First-principles data

A Cl_O center in a-O66.67Zr16.67Si16.67 was studied in DFT-HSE06 (remark: this method failed its lab check; a learned potential made the glass; the carrier often lies away from the defect), where its standard deviation over sites of the transition level above valence band (+1/-1) equals 0.38 eV. An O_i center in a-Al42.86O42.86N14.29 was studied in DFT-HSE06 (remark: this method failed its lab check in oxides; a learned potential made the glass), where its standard deviation over sites of the transition level above valence band (+1/0) equals 0.60 eV, its standard deviation over sites of the transition level above valence band (0/-1) equals 0.67 eV, its standard deviation over sites of the transition level above valence band (+1/-1) equals 0.43 eV and its standard deviation over sites of the transition level above valence band (0/-2) equals 0.40 eV. A P_N center in a-N57.14Si42.86 was studied in DFT-HSE06 (remark: this method failed its lab check in oxides; a learned potential made the glass; the carrier often lies away from the defect), where its standard deviation over sites of the transition level above valence band (0/-1) equals 0.26 eV. Within DFT-HSE06, a B_i center in a-O60Zn20Sn20 (remark: this method failed its lab check; a learned potential made the glass; only 2 of 6 sites gave a value) is found to have a standard deviation over sites of the transition level above valence band (+3/+2) of 0.36 eV and a standard deviation over sites of the transition level above valence band (+2/+1) of 0.21 eV. A v_Ti center in a-O66.67Ti33.33 was studied in DFT-HSE06 (remark: this method failed its lab check; a learned potential made the glass), where its standard deviation over sites of the transition level above valence band (-2/-3) equals 0.33 eV, its standard deviation over sites of the transition level above valence band (-3/-4) equals 0.33 eV and its standard deviation over sites of the transition level above valence band (-2/-4) equals 0.24 eV. Within DFT-HSE06, an I_O center in a-O71.43Ta28.57 (remark: this method failed its lab check; a learned potential made the glass; the carrier often lies away from the defect) is found to have a standard deviation over sites of the transition level above valence band (+1/-1) of 0.08 eV. Within DFT-HSE06, a v_O center in a-O66.67Zr33.33 (remark: this method failed its lab check; a learned potential made the glass; the carrier often lies away from the defect) is found to have a standard deviation over sites of the transition level above valence band (0/-2) of 0.16 eV and a standard deviation over sites of the transition level above valence band (+1/-2) of 0.11 eV. Within DFT-HSE06, an O_i center in a-O66.67Sn33.33 (remark: this method failed its lab check; a learned potential made the glass) is found to have a standard deviation over sites of the transition level above valence band (+1/0) of 0.38 eV, a standard deviation over sites of the transition level above valence band (-1/-2) of 0.24 eV and a standard deviation over sites of the transition level above valence band (0/-2) of 0.20 eV. Within DFT-HSE06, Os on Hf's site in amorphous Hf2Si2O5N2 (remark: this method failed its lab check in oxides; a learned potential made the glass) is found to have a standard deviation over sites of the transition level above valence band (+2/+1) of 0.56 eV, a standard deviation over sites of the transition level above valence band (+1/0) of 0.21 eV, a standard deviation over sites of the transition level above valence band (0/-1) of 0.27 eV, a standard deviation over sites of the transition level above valence band (-1/-2) of 0.46 eV, a standard deviation over sites of the transition level above valence band (+2/0) of 0.32 eV and a standard deviation over sites of the transition level above valence band (0/-2) of 0.34 eV. Within DFT-HSE06, a H_O center in a-O75W25 (remark: this method failed its lab check; a learned potential made the glass; the carrier often lies away from the defect) is found to have a standard deviation over sites of the transition level above valence band (0/-1) of 0.23 eV and a standard deviation over sites of the transition level above valence band (+1/-1) of 0.15 eV. Within DFT-HSE06, an Y_Ge center in a-O66.67Ge33.33 (remark: this method failed its lab check; a learned potential made the glass) is found to have a standard deviation over sites of the transition level above valence band (0/-1) of 0.26 eV. Os on In's site in amorphous InGaZnO4 was studied in DFT-HSE06 (remark: this method failed its lab check; a learned potential made the glass), where its standard deviation over sites of the transition level above valence band (+3/+2) equals 0.38 eV and its standard deviation over sites of the transition level above valence band (+2/+1) equals 0.34 eV. Within DFT-HSE06, a Ti_Si center in a-Si40N40O20 (remark: this method failed its lab check in oxides; a learned potential made the glass; the carrier often lies away from the defect) is found to have a standard deviation over sites of the transition level above valence band (+1/0) of 0.24 eV. Within DFT-HSE06, interstitial O in amorphous In2O3 (remark: this method failed its lab check; a learned potential made the glass; often metastable) is found to have a standard deviation over sites of the transition level above valence band (0/-1) of 0.29 eV. A Ti_La center in a-O60La40 was studied in DFT-HSE06 (remark: this method failed its lab check; a learned potential made the glass), where its standard deviation over sites of the transition level above valence band (+1/0) equals 0.30 eV and its standard deviation over sites of the transition level above valence band (0/-1) equals 0.30 eV. A P_Al center in a-O60Al40 was studied in DFT-HSE06 (remark: this method failed its lab check; a learned potential made the glass), where its standard deviation over sites of the transition level above valence band (+2/+1) equals 0.53 eV, its standard deviation over sites of the transition level above valence band (+1/0) equals 0.46 eV, its standard deviation over sites of the transition level above valence band (0/-1) equals 0.34 eV and its standard deviation over sites of the transition level above valence band (+2/0) equals 0.21 eV. Within DFT-HSE06, electrons trapped by the film itself in amorphous La2Si2O7 (remark: this method failed its lab check; a learned potential made the glass) is found to have a standard deviation over sites of the transition level above valence band (0/-1) of 0.28 eV, a standard deviation over sites of the transition level above valence band (-1/-2) of 0.33 eV and a standard deviation over sites of the transition level above valence band (0/-2) of 0.22 eV. Within DFT-HSE06, S on Si's site in amorphous SiO2 (remark: this method failed its lab check; a learned potential made the glass; HSE06 spreads holes too much in silica) is found to have a standard deviation over sites of the transition level above valence band (+2/+1) of 0.55 eV, a standard deviation over sites of the transition level above valence band (+1/0) of 0.27 eV, a standard deviation over sites of the transition level above valence band (0/-1) of 0.19 eV and a standard deviation over sites of the transition level above valence band (+2/0) of 0.33 eV. Within DFT-HSE06, an Al_Si center in hydrogenated amorphous silicon, with 10% H (remark: this method failed its lab check in oxides; a learned potential made the glass; the carrier often lies away from the defect) is found to have a standard deviation over sites of the transition level above valence band (0/-1) of 0.15 eV. A Fe_Al center in a-O60La20Al20 was studied in DFT-HSE06 (remark: this method failed its lab check; a learned potential made the glass), where its standard deviation over sites of the transition level above valence band (+1/0) equals 0.28 eV, its standard deviation over sites of the transition level above valence band (0/-1) equals 0.22 eV and its standard deviation over sites of the transition level above valence band (-1/-2) equals 0.28 eV. Within DFT-HSE06, an Ir_Hf center in a-O66.67Hf16.67Si16.67 (remark: this method failed its lab check; a learned potential made the glass) is found to have a standard deviation over sites of the transition level above valence band (+1/0) of 0.33 eV, a standard deviation over sites of the transition level above valence band (0/-1) of 0.29 eV, a standard deviation over sites of the transition level above valence band (-1/-2) of 0.66 eV, a standard deviation over sites of the transition level above valence band (-2/-3) of 0.29 eV and a standard deviation over sites of the transition level above valence band (-1/-3) of 0.33 eV. Within DFT-HSE06, electrons trapped by the film itself in a-Al50N50 (remark: this method failed its lab check in oxides; a learned potential made the glass) is found to have a standard deviation over sites of the transition level above valence band (0/-1) of 0.23 eV, a standard deviation over sites of the transition level above valence band (-1/-2) of 0.43 eV and a standard deviation over sites of the transition level above valence band (0/-2) of 0.26 eV. Si on Nb's site in amorphous Nb2O5 was studied in DFT-HSE06 (remark: this method failed its lab check; a learned potential made the glass), where its standard deviation over sites of the transition level above valence band (0/-1) equals 0.22 eV. Within DFT-HSE06, a H_O center in a-O60Ga40 (remark: this method failed its lab check; a learned potential made the glass) is found to have a standard deviation over sites of the transition level above valence band (0/-1) of 0.30 eV and a standard deviation over sites of the transition level above valence band (+1/-1) of 0.14 eV. Within DFT-HSE06, Cr on Mg's site in amorphous CaMgSi2O6 (remark: this method failed its lab check; a learned potential made the glass; HSE06 spreads holes too much in silica) is found to have a standard deviation over sites of the transition level above valence band (+2/+1) of 0.60 eV, a standard deviation over sites of the transition level above valence band (+1/0) of 0.71 eV and a standard deviation over sites of the transition level above valence band (0/-1) of 0.39 eV. Within DFT-HSE06, a Pt_Al center in a-O63.64Zr18.18Al18.18 (remark: this method failed its lab check; a learned potential made the glass) is found to have a standard deviation over sites of the transition level above valence band (+1/0) of 0.81 eV, a standard deviation over sites of the transition level above valence band (0/-1) of 0.47 eV, a standard deviation over sites of the transition level above valence band (-1/-2) of 0.62 eV, a standard deviation over sites of the transition level above valence band (-2/-3) of 0.75 eV, a standard deviation over sites of the transition level above valence band (+1/-1) of 0.56 eV and a standard deviation over sites of the transition level above valence band (-1/-3) of 0.65 eV.